DFT results

crystal, space group, method, volume per atom [A^3/atom]
NiSn4, Ccce, DFT (PBEsol), 22.2
TaWMo3, Cm, PET-OMat-S (machine-learned potential), 16.3
Cd4S3Te, Amm2, PET-OMat-S (machine-learned potential), 28.6
CdZnSeS, I212121, DFT (PBEsol), 23.5
InGa2Al3As4P2, P1, DFT (PBEsol), 22.8
Cs2PbSnBr3Cl3, Cmmm, DFT (PBE), 40.0
FePdNi2, I4/mmm, DFT (PBEsol), 11.8
Co4Pd, Immm, EAM (force field), 12.0
In3GaTe4, I-42m, r2SCAN meta-GGA, 32.2
PdCu5, C2/m, MEAM (force field), 12.1
SnGe2N4, P21/m, DFT (PBEsol), 13.7
calcium diazenide, I4/mmm, DFT (PBEsol), 12.4
FeCoNi, I4mm, DFT (PBEsol), 10.7
InGa3Se4, P3m1, PBE+D3(BJ), 25.9
CoAu, P4/mmm, DFT (PBEsol), 13.8
Sr2HfZrS6, I4/m, MACE-MPA-0 (machine-learned potential), 24.0